| formula | case | theory | remark | result | expt. |
|---|---|---|---|---|---|
| HfC/InP (001) interface | - | DFT (r2SCAN) | - | interface energy 0.66 J/m² | - |
| amorphous Ga0.8Zn0.2O1.4 on InP | - | DFT (r2SCAN) | a learned potential made the glass; this method failed its lab check | insulator density 4.822 g/cm³; insulator's optical permittivity 3.354 | - |
| In in place of Si at the interface of C54-TiSi2(010) on Si(001) | 1.35×10¹⁴ per cm² | DFT (r2SCAN) | an idealized interface; this method failed its lab check | electron barrier 0.29 eV; hole barrier 0.49 eV | - |
| crystalline Nb$_{3}$Au/amorphous HfO$_{2}$, interfacial oxygen 4.5 nm⁻² | - | r2SCAN with HSE06 band edges | a learned potential made the glass; doubtful | hole barrier 3.964 eV | - |
| TiZn$_{3}$/SiGe (110) interface | - | DFT (r2SCAN) | - | interface energy 0.53 J/m² | - |
| ErAu/ZnO (10-10) interface | - | r2SCAN with HSE06 band edges | this method failed its lab check; 4f levels left out | electron barrier -0.38 eV; hole barrier 2.87 eV | - |
| I4/mmm MoSi2(110) on Pnnm FeAs2(010) | - | r2SCAN+rVV10 | - | shortest distance across 2.35 Å; interface dipole -0.77 eV | - |
| BaBiO$_{3}$ (111) on top of NiO (100) | - | r2SCAN+rVV10 | - | work of separation 1.15 J/m²; shortest distance across 1.92 Å; interface dipole -0.10 eV | - |
| amorphous Ba$_{0.6}$Al$_{0.4}$O$_{1.2}$ on top of GaN | - | r2SCAN with hybrid band edges | a learned potential made the glass | hole barrier 0.408 eV | - |
| a-SiO$_{2}$/largely crystalline HfO$_{2}$ with a layer of ThO_x at an areal cation density of 3.6×10¹⁴/cm² | - | DFT (r2SCAN) | a learned potential made the glass; this method failed its lab check | threshold shift -0.391 V; added thickness 1.609 Å; energy per cation from its crystalline oxide 0.662 eV | - |
| Y$_{2}$GeO$_{5}$ (20-1) deposited on YOF (0001) | - | r2SCAN+rVV10 with HSE06 band edges | - | valence offset (film less substrate) 0.10 eV; conduction offset (film less substrate) -0.69 eV | - |
| Cr (110)–Al$_{2}$O$_{3}$ (11−20) (corundum structure) interface | - | r2SCAN+rVV10 | this method failed a lab check: a work of adhesion's change between two substrates | work of separation 2.24 J/m²; work of adhesion (at most twice the metal's surface energy) 2.24 J/m²; contact angle 107 degrees | Cr on Al2O3: work of adhesion 2.02 J/m² (single crystal, (0001) face, liquid metal) |
| Pt$_{2}$Si (101) on top of GdVO$_{4}$ (110) | - | r2SCAN+rVV10 | - | shortest distance across 2.21 Å; interface dipole 0.16 eV | - |
| Mg$_{2}$Ge (110) on top of Ba$_{3}$V$_{2}$O$_{8}$ (01-12) | - | r2SCAN+rVV10 | - | work of separation 0.84 J/m²; shortest distance across 2.01 Å; interface dipole 1.96 eV | - |
| amorphous Y0.8Sc0.2O1.09N0.27 on GaN | - | dielectric-dependent PBE0 | a learned potential made the glass | calculated insulator gap 4.002 eV | - |
| CoSn$_{2}$/Si (110) interface | - | r2SCAN with HSE06 band edges | this method failed its lab check | electron barrier 0.59 eV; hole barrier 0.53 eV | - |